formula	symmetry	system	functional	remark	calculated band-gap energy [eV]	measured
ordered W$_{0.5}$Mo$_{0.5}$Te$_2$	P$\bar{6}$m2	-	PBE0@PBE	-	1.77	-
SiSe2	P63/mmc	-	DFT-LDA	-	0.00	SiSe2 (phase not stated): band gap = 2.4 eV
Mg$_2$PBr	-	ultrathin sheet	WC	-	0.99	-
Mn$_3$Fe$_3$GaSi	R3m	-	GGA-PBE	doubtful	0.00	-
CdPbSSe	R3m	biaxially strained by +1% in the (10$\bar{1}$0) plane	rev-vdW-DF2	-	0.58	-
zinc metasilicate (ZnSiO$_3$)	C2/m	under uniaxial strain of +3% in the [010] direction	HSE06@PBE	-	4.45	-
In$_2$GaAl$_3$N$_6$	Cm	under uniaxial strain of -1.6% in the [010] direction	GGA-PBEsol	-	1.42	-
CdZnSeTe	P3m1	+3% equibiaxial strain in (10$\bar{1}$0), other strain components zero	HSE06 hybrid DFT	-	1.25	-
ScYN$_2$	R$\bar{3}$m	-	DFT-LDA	-	0.00	-
Ag$_4$In$_2$SnSb	Pmm2	6 GPa	PBE+D3	-	0.00	-
PdNiGe$_2$	P2$_1$/m	under uniaxial strain of -2.25% in the [010] direction	DFT-LDA	-	0.00	-
HfSSe	P2/m	-1% uniaxial strain along [001]	GW (G₀W₀@LDA)	-	0.87	-
V$_3$GeTe$_5$Se	Fmm2	-	PBE0	doubtful: the k-points may have missed a band edge, or a crossing of bands	1.36	-
InGaSSe	P3m1	-	PBE+D3(BJ)	-	0.75	-
PbSnO$_2$Se	I4mm	-	optB88-vdW	-	0.00	-
ordered Cd$_{0.5}$Zn$_{0.5}$O	R$\bar{3}$m	-	HSE06 hybrid DFT	-	1.48	-
tin carbide (SnC)	P6$_3$mc	-	HSE06@PBE	-	1.66	-
ordered FeGe$_{0.25}$Si$_{0.75}$	R3	biaxially strained by +2% in the (0001) plane	GGA-PBEsol	doubtful: the gap is so narrow that the bands may be crossed or inverted	0.09	-
PbZnNCl	P3m1	-	PBE0	-	2.79	-
CaIn$_2$SbP	P6$_3$mc	-	PW91	-	0.00	-
cadmium indium telluride (CdIn$_2$Te$_4$)	Fmm2	-	RPBE	-	0.70	CdIn2Te4 (I-4): band gap = 1.15 eV (293 K, indirect, unpolarized, optical absorption)
ordered Nb$_{0.5}$Ta$_{0.5}$Co$_3$	P4/mmm	-	GGA-PBE	-	0.00	-
ZrSnS$_3$Se	P3m1	1.5 GPa	GW (G₀W₀@PBE)	-	0.95	-
nickel monosilicide (NiSi)	P6$_3$/mmc	initially NiAs-type	RPBE	-	0.00	NiSi (Pnma): band gap = 0 eV (metallic, no gap)